{"compound": "β-PbF2(111)", "system": "ligand transfer F* + SiCl2(CH3)2 → Cl* + SiFCl(CH3)2, which hands Cl to a top Pb atom (originally bonded to 7 F), 1.35 nm² cell", "method": "ωB97M-V//r2SCAN+rVV10", "remark": "not checked against measurements; may include a rearrangement of the surface", "reaction energy from the separated reactants to the separated products [eV]": -0.89}
{"compound": "surface reaction HCOOH_ads → HCOO_ads + H_ads on Mo(110) with 2.7 × 10¹⁴ cm⁻² of preadsorbed CH₂CHCH₂", "system": "cell cross-section 1.12 nm^2", "method": "rev-vdW-DF2", "remark": "not checked against measurements", "Δ_rE for separately adsorbed species [eV]": -1.27}
{"compound": "the reaction SiH4* → SiH3* + H* on Si-terminated tetragonal MoSi2(112) precovered with 1.8 C6H6 per nm²", "system": "1.65 nm² cell", "method": "RPBE//rev-vdW-DF2", "remark": "not checked against measurements; an adsorbed state may be short-lived", "Δ_rE for separately adsorbed species [eV]": -0.61}
{"compound": "phosphosilicate glass with one P to eight Si (modelled as Si32P4O74)", "system": "reaction P-O + HBr → P-Br + H-O of one molecule with one P-O bond, at one 1.58 Å bond picked for a low transition state and for a low product, with the attacked P bonded to 4 O, and the leaving O to 1 P and 1 Si at an angle of 143° to the bond", "method": "PBE0-D3(BJ) on r2SCAN+rVV10 geometries", "remark": "the same calculation in r2SCAN+rVV10 missed its lab check on reaction energies; the glass is a bond-switching model", "product-state energy with the free molecule plus empty glass as the zero of energy (negative = more stable) [eV]": -0.15}
{"compound": "Co(CH₃N(CH₃)CH₂CHN(CH₃)CH₃)* dissociating to Co* + CH₃N(CH₃)CH₂CHN(CH₃)CH₃* on CoSi₂(110) terminated by both Co and Si", "method": "rev-vdW-DF2", "remark": "this method puts whole depositions too far uphill", "Δ_rE for separately adsorbed species [eV]": -0.55}
{"compound": "transfer of one hydrogen atom from HCOOH* to the surface, leaving COOH*, on Ir(111) initially covered with 1.9 Cp rings/nm²", "system": "cell cross-section 1.61 nm^2", "method": "RPBE//rev-vdW-DF2", "remark": "not checked against measurements; the layer has a lower arrangement that the search missed", "Δ_rE for separately adsorbed species [eV]": -0.76}
{"compound": "Al(CH₃)₃Cl* dissociation to Al(CH₃)₂Cl* + CH₃* on NiAl(100)-Al", "method": "r2SCAN+rVV10//rev-vdW-DF2", "remark": "this method puts whole depositions too far uphill; a bond is so stretched that an adsorbate may be little more than its pieces", "Δ_rE for separately adsorbed species [eV]": -0.70}
{"compound": "reaction HfCp2Cl2* → HfCp2Cl* + Cl* on Si-terminated HfSi(210) (axes b < c < a)", "method": "optB88-vdW//rev-vdW-DF2", "remark": "this method puts whole depositions too far uphill", "Δ_rE for separately adsorbed species [eV]": 0.14}
{"compound": "a-GeS₂", "system": "reaction S-S + H2O → S-OH + H-S of one molecule with one S-S bond, one 2.06 Å S–S bond picked for a low transition state, attacked S bonded to 1 S and 1 Ge, leaving S bonded to 1 S and 1 Ge at 106° to the bond", "method": "r2SCAN on r2SCAN+rVV10 geometries", "remark": "the same calculation in r2SCAN+rVV10 missed its lab check on reaction energies; a learned potential made the glass", "product-state energy with the free molecule plus empty glass as the zero of energy (negative = more stable) [eV]": 0.96}
{"compound": "H-terminated Si(110) (one H per surface Si atom)", "system": "etch step (*Si)(*SiH)2SiF + F(g) → (*SiH)2SiF2 + *Si• (F• breaking the Si-Si back bond), supercell cross-section 1.25 nm²", "method": "RPBE//r2SCAN+rVV10", "remark": "not checked against measurements", "E_rxn (product minus isolated reactants) [eV]": -3.44}
{"compound": "the reaction AlH2F* → AlH2* + F* on Al/Ru-terminated RuAl(110)", "method": "r2SCAN+rVV10//rev-vdW-DF2", "remark": "this method puts whole depositions too far uphill; the slab's lower magnetic state isn't used", "Δ_rE for separately adsorbed species [eV]": 1.71}
{"compound": "fivefold-coordinated site on ScF₃(100)", "system": "ligand transfer F* + TiCl4 → Cl* + TiFCl3, which hands Cl to a top Sc atom (originally bonded to 5 F; already with 2 Cl in place of as many F), 1.62 nm^2 surface supercell", "method": "ωB97M-V//r2SCAN+rVV10", "remark": "not checked against measurements; other bonds change too", "reaction energy from the separated reactants to the separated products [eV]": -0.33, "ΔE_rxn (separated reactants → adsorbed products, before desorption) [eV]": -0.91, "reaction energy of the product desorption step [eV]": 0.58}